Compound	System	Method	Remark	C_Q (e²qQ/h) of ¹¹⁵In [MHz]
amorphous In-Zn-O with In:Zn = 2:1	In atom (bonded to 5 O; 1.95 Å from the defect) at an O vacancy (charge +2; the missing O was bonded to 3 In; nearest metals In at 1.9 Å, In at 2.2 Å, In at 2.5 Å, In at 3.0 Å and In at 3.2 Å)	HSE06 on r2SCAN geometries	such values missed their lab check, which had only other elements; a learned potential made the glass	224